First-principles data

PBE gives a (001) film of Cu (about 11 Å thick, with Ir for the outermost Cu) a mean nearest-neighbor separation of 2.572 Å, a z_max − z_min of the atomic positions of 9.406 Å and a substituent–host nearest-neighbor distance in the film of 2.684 Å.

PBE+D3(BJ) gives a nanosheet of NbSe2 (space group P6_3/mmc, No. 194) (3-layer slab) a mean nearest-neighbor separation of 2.592 Å, a z_max − z_min of the atomic positions of 15.62 Å and an average interlayer spacing of 6.119 Å.

PBE gives the (010) surface of CoNiGeSi (space group Pmn21) (5.3 Å film) a mean nearest-neighbor separation of 2.346 Å, a geometric slab thickness excluding atomic radii of 4.645 Å and a minimum distance between any two atoms of 2.311 Å.

PBE predicts that the TiO2-B(100) surface (17.6-Å-thick slab) has a mean nearest-neighbor separation of 1.851 Å, a geometric slab thickness excluding atomic radii of 16.01 Å and a minimum distance between any two atoms of 1.729 Å.

PBE predicts that the Ru2PtNi(010) surface (space group C2/m, No. 12) (4.0-Å-thick slab) has a mean nearest-neighbor separation of 2.497 Å, a geometric slab thickness excluding atomic radii of 2.692 Å and a minimum distance between any two atoms of 2.375 Å.

PBEsol predicts that the SiC(11-20) surface (space group R3m, No. 160) (4.6-Å-thick slab) has a mean nearest-neighbor separation of 1.714 Å, a geometric slab thickness excluding atomic radii of 3.222 Å and a minimum distance between any two atoms of 1.378 Å.

PBE gives the (11-20) surface of Ca2N (space group R-3m) (5.4 Å film) a mean nearest-neighbor separation of 2.249 Å, a geometric slab thickness excluding atomic radii of 3.522 Å and a minimum distance between any two atoms of 2.192 Å.

PBEsol predicts that the (001) surface of Y5Ru2 (space group C2/c) (3.6 Å film) has a mean nearest-neighbor separation of 2.646 Å, a geometric slab thickness excluding atomic radii of 3.275 Å and a minimum distance between any two atoms of 2.588 Å.

PBE gives the Sb2STe2(010) surface (space group C2/m, No. 12) (8.3-Å-thick slab) a mean nearest-neighbor separation of 2.631 Å, a geometric slab thickness excluding atomic radii of 9.379 Å and a minimum distance between any two atoms of 2.442 Å.

PBE predicts that the HfNbAlC(10-10) surface (space group P-3m1, No. 164) (8.3-Å-thick slab) has a mean nearest-neighbor separation of 2.335 Å, a geometric slab thickness excluding atomic radii of 7.026 Å and a minimum distance between any two atoms of 2.141 Å.

PBEsol gives the (010) surface of InPb (space group C2/m) (10.3 Å film) a mean nearest-neighbor separation of 3.252 Å, a geometric slab thickness excluding atomic radii of 8.365 Å and a minimum distance between any two atoms of 3.212 Å.

PBE predicts that the (10-10) surface of hcp Sc (space group P63/mmc) (8.6 Å film) has a mean nearest-neighbor separation of 3.139 Å, a geometric slab thickness excluding atomic radii of 6.510 Å and a minimum distance between any two atoms of 3.112 Å.

PBE gives the fcc Co(111) surface (12.2-Å-thick slab) a mean nearest-neighbor separation of 2.441 Å, a geometric slab thickness excluding atomic radii of 10.06 Å and a minimum distance between any two atoms of 2.430 Å.

PBEsol gives the (100) surface of AgCuS (space group Cmcm) (5.9 Å film) a mean nearest-neighbor separation of 2.261 Å, a geometric slab thickness excluding atomic radii of 4.484 Å and a minimum distance between any two atoms of 2.149 Å.

PBE predicts that a (11-20) slab of NaCrSe2 (ca. 8 Å thick, in the ordered crystal's own setting, outermost Na sites occupied by Cu) has a mean nearest-neighbor separation of 2.422 Å, a z_max − z_min of the atomic positions of 6.176 Å and a substituent–host nearest-neighbor distance in the film of 2.300 Å.

PBEsol gives the ZrCuSiAs(100) surface (space group P4/nmm, No. 129) (3.6-Å-thick slab) a mean nearest-neighbor separation of 2.454 Å, a geometric slab thickness excluding atomic radii of 2.875 Å and a minimum distance between any two atoms of 2.357 Å.